hexagonal ScHfTi₂N₄ (space group No. 194); r2SCAN meta-GGA; crystal density 7.48 g/cm3; E_hull (compound itself excluded from the hull) 54 meV/atom; energy of cohesion 6.84 eV per atom; N(EF) 0.38 per eV per atom
orthorhombic Nb₂Ge (space group No. 58); r2SCAN meta-GGA; crystal density 8.21 g/cm3; E_hull (compound itself excluded from the hull) 64 meV/atom; energy of cohesion 6.03 eV per atom; N(EF) 0.43 per eV per atom
tetragonal AgMg₂AlSe₄ (space group No. 121); r²SCAN+rVV10; crystal density 4.12 g/cm3; E_hull (compound itself excluded from the hull) 10 meV/atom; energy of cohesion 3.75 eV per atom
cubic Ti₁₆Os₁₆Ir₁₆Ga₁₅Ge (space group No. 217); r2SCAN meta-GGA; crystal density 14.67 g/cm3; E_hull (compound itself excluded from the hull) 13 meV/atom; energy of cohesion 6.41 eV per atom; N(EF) 0.29 per eV per atom
cubic AlV₂O₄ (space group No. 227); r2SCAN meta-GGA; crystal density 4.57 g/cm3; E_hull (compound itself excluded from the hull) -43 meV/atom; energy of cohesion 6.30 eV per atom; N(EF) 0.16 per eV per atom
LaNiO3 (space group R-3c); r²SCAN+U; crystal density 7.16 g/cm3; N(EF) 0.134 per eV per atom; vs lab value: density 7.212 g/cm³ (perovskite, from unit-cell volume)
monoclinic CsSc₃O₂N₂ (space group No. 11); r²SCAN+rVV10; crystal density 4.28 g/cm3; E_hull (compound itself excluded from the hull) 32 meV/atom; energy of cohesion 6.17 eV per atom
tetragonal PbCeSi₂O₈ (space group No. 119); r2SCAN meta-GGA; crystal density 5.99 g/cm3; E_hull (compound itself excluded from the hull) 98 meV/atom; energy of cohesion 5.82 eV per atom
triclinic ordered Cu₂ZnGe₀.₈₇₅Si₀.₁₂₅S₄ (space group No. 1), no spin; r²SCANh; crystal density 4.35 g/cm3
monoclinic AgMgSiTe₃ (space group No. 12); r²SCAN+rVV10; crystal density 5.14 g/cm3; energy of cohesion 3.25 eV per atom
Rb2KInSb2 (space group Ibam); r2SCAN meta-GGA; crystal density 3.79 g/cm3; E_hull (compound itself excluded from the hull) -17 meV/atom; energy of cohesion 2.23 eV per atom
rhombohedral Pb₃As₂S₈ (space group No. 167); r2SCAN meta-GGA; crystal density 4.99 g/cm3; E_hull (compound itself excluded from the hull) 9 meV/atom; energy of cohesion 3.28 eV per atom
monoclinic CsTaAs₂ (space group No. 15); r2SCAN meta-GGA; crystal density 5.02 g/cm3; E_hull (compound itself excluded from the hull) 192 meV/atom; energy of cohesion 4.02 eV per atom
La2TiVO6 (space group P21/c); r2SCAN meta-GGA; crystal density 6.39 g/cm3; E_hull (compound itself excluded from the hull) -39 meV/atom; energy of cohesion 6.88 eV per atom
hexagonal Y₄MgI (space group No. 187); r2SCAN meta-GGA; crystal density 4.45 g/cm3; E_hull (compound itself excluded from the hull) 146 meV/atom; energy of cohesion 3.50 eV per atom; N(EF) 0.69 per eV per atom
trigonal Mg₁₁Al₂O₂(NH)₂(CN₂)₉Cl₂ (space group No. 164); r²SCAN+rVV10; crystal density 2.53 g/cm3; E_hull (compound itself excluded from the hull) 35 meV/atom; energy of cohesion 5.35 eV per atom
orthorhombic SrPt₃O₆ (space group No. 71); r2SCAN meta-GGA; crystal density 10.83 g/cm3; E_hull (compound itself excluded from the hull) 140 meV/atom; energy of cohesion 4.65 eV per atom
K2La2Se3 (space group R-3m); vdW-DF-cx; crystal density 3.99 g/cm3; E_hull (compound itself excluded from the hull) 35 meV/atom; N(EF) 0.41 per eV per atom
MoReOsC (space group P3m1); r2SCAN meta-GGA; crystal density 16.22 g/cm3; energy of cohesion 7.29 eV per atom; N(EF) 0.457 per eV per atom
rhombohedral Mg₂Sn₇Te₁₀ (space group No. 166); r2SCAN meta-GGA; crystal density 5.67 g/cm3; E_hull (compound itself excluded from the hull) 50 meV/atom; energy of cohesion 2.95 eV per atom; N(EF) 0.41 per eV per atom
rhombohedral La₃AsTe₃ (space group No. 161); r²SCAN+rVV10; crystal density 6.71 g/cm3; E_hull (compound itself excluded from the hull) -7 meV/atom; energy of cohesion 5.20 eV per atom
trigonal Ba₈Ru₇O₂₄ (space group No. 156); r2SCAN meta-GGA; crystal density 6.83 g/cm3; E_hull (compound itself excluded from the hull) 2 meV/atom; energy of cohesion 5.36 eV per atom
Zr (space group Cmcm); r2SCAN meta-GGA; crystal density 6.50 g/cm3; E_hull (compound itself excluded from the hull) 26 meV/atom; energy of cohesion 5.66 eV per atom; N(EF) 1.12 per eV per atom; vs lab value: Zr (P63/mmc): density 6570 kg/m³ (300 K); Zr (hexagonal, P63/mmc): cohesive energy 6.25 eV per atom
orthorhombic CsLiBa₂La₄NF₁₅ (space group No. 65); r²SCAN+rVV10; crystal density 5.48 g/cm3; E_hull (compound itself excluded from the hull) 26 meV/atom; energy of cohesion 5.73 eV per atom